Calculated properties

Formula  Symmetry  Theory  Density of states within about 0.4 eV of the Fermi level [states/eV per atom]
Nb8As3P5  Cmm2  vdW-DF3-opt1  0.293